* Li2CuVS4 in P-42m: DFT (r2SCAN) formation energy -1.08 eV/atom
* NbCuSi in Pnma: r2SCAN, with independent particles film's extinction coefficient k at 193 nm 2.46, film's refractive index n at 193 nm 2.04, thickness for an optical density of 3 at 193 nm 43 nm
* Tl2InGaTe4 in P4/nbm: r2SCAN+rVV10 volume 31.8 Å³/atom
* MoN (molybdenum mononitride) in P6_3/mmc: DFT (PBEsol) phonon-limited resistivity at 300 K along the best direction 11.42 μΩ cm, ratio of the highest to the lowest resistivity by direction 3.90, phonon-limited resistivity at 77 K by Ziman's formula 1.38 μΩ cm, rise of the phonon-limited resistivity with temperature at 300 K 0.426 % per K, Drude lifetime of the electrons at 300 K 6.9 fs, plasma energy in PBEsol 6.82 eV
* dolomite CaMg(CO3)2 in R-3: DFT (r2SCAN) bulk modulus 99 GPa; vs measured: bulk modulus = 90.7 GPa (dolomite, powder, K0' = 4, high-pressure X-ray diffraction)
* Ti4ZnB4 in Immm: r2SCAN with the coupling to phonons Sommerfeld coefficient γ in r2SCAN 8.18 mJ/(mol K²)
* Li2AgSb in F-43m: Meep, on r2SCAN+rVV10 with the gap of HSE06 wire-grid extinction ratio at 365 nm 52.0 dB, wire-grid transmittance at 365 nm 56 %
* Mg3BiSb5 in R3m: r2SCAN+rVV10 density 5.28 g/cm³, energy above competing phases 116 meV/atom, cohesive energy 2.60 eV/atom, states at Fermi level 0.18 per eV per atom
* Tl2In2GaPb5 in P4/mmm: DFT (PBEsol) net magnetic moment 0.00 μB/atom
* LuBeCrO4 in Pnma: hybrid DFT (HSE06) theoretical band gap 4.76 eV
* V2RuSi in Ama2: DFT (r2SCAN) shear modulus 136 GPa, Young's modulus 345 GPa
* TlInS2 (thallium indium disulfide) in R-3m, temperature: 300, mass of: Tl, mass: 115.0: Boltzmann equation in r2SCAN, with Tl's mass set to 115 mean width of the phonons, as a share of their frequency, at 300 K by the Boltzmann equation in r2SCAN, with one element's mass changed 9.52 %
* Ruddlesden-Popper Ba2ZrO4 in I4/mmm: r2SCAN+rVV10 shear modulus 60 GPa, Young's modulus 156 GPa
* HfZrAl5Si in Pmm2: DFT (r2SCAN) volume 16.7 Å³/atom
* K2(NO3)(N3) in Amm2: r2SCAN+rVV10 density 2.11 g/cm³, energy above competing phases 140 meV/atom, cohesive energy 3.94 eV/atom
* (12-1)-oriented Bi4As4O11S surface in Pc: r2SCAN+D4 surface energy 0.55 J/m2